DFT results

Q: What does r²SCAN give for BiO2 (No. 13)?
A: The density ρ is 9.17 g/cm3, the energy above the convex hull of competing phases is 31 meV per atom and the cohesive energy E_c is 3.72 eV atom⁻¹.

Task: estimate the r²SCAN result for a (100) slab of Na (No. 136).
Answer: vacuum work function 2.74 eV
Experimentally, Na (bcc, Im-3m) has a work function of 2.75 eV.